Crystal  Space group  System  Theory  Remark  Result
rhombohedral Ti₂PdN  R-3m  -  TM  -  atomic volume 12.7 Å3/atom
trigonal Mg₂Pd₃Sb  P-3m1  (0001) in-plane biaxial strain of +2.4%  DFT-PBEsol  doubtful  energy relative to the unstrained structure 12.52 meV/atom
tetragonal CoPt₈  I4/mmm  (001) in-plane biaxial strain of +0.75%  HSE03  -  magnetization M 0.52 μ_B/atom
hexagonal NiIn  P6₃/mmc  -  DFT-HSE06  -  calculated energy band gap 0.00 eV